With vdW-DF-cx, we obtain for Ca₆SO₂I₆ [P3̄1m] a formation energy of -2.39 eV/atom.